Calculated properties

With HSE06 on r2SCAN geometries, we obtain for an O atom (neighbours Ga at 1.95 Å (which has 5 O), Zn at 2.04 Å (4 O), In at 2.25 Å (5 O), In at 2.42 Å (6 O); 2.68 Å from the defect) at an O vacancy (charge +1; the missing O was bonded to 3 In and 1 Zn; nearest metals In at 2.1 Å, Zn at 2.2 Å, In at 2.6 Å, In at 3.1 Å and In at 3.3 Å) in InGaZnO4 (amorphous, quench rate = 3 K/ps) (remark: a learned potential made the glass; it may ionize in a larger cell; this form is never the stable one in HSE06) a s-orbital spin population in the atom's PAW sphere of 0.011 electrons and a p-orbital spin population in the atom's PAW sphere of 0.028 electrons.